According to r2SCAN-L, Ac4SeS3Br4 (space group I-42m) (remark: doubtful: it includes the strain energy of another functional's geometry) has an energy relative to the composition-weighted average of AcSBr and AcSeBr in their P4/nmm forms of 3.994 meV/atom.

At the vdW-DF3-opt1 level, NbIr (space group P4/mmm) shows a lowest zone-centre optic mode frequency (negative when imaginary) of 146.4 cm-1.

At the HSE06 level, Pd2Sn3 (space group P-3m1) (at the lattice parameters of Pd2Ga3) shows a calculated bandgap energy of 0.00 eV.

At the PET-OMat-S (machine-learned potential) level, GaB2 (space group P6/mmm) (at the lattice parameters of AlB2) (remark: without LO-TO splitting) shows a maximum zone-center phonon frequency (no LO-TO splitting) of 913 cm-1.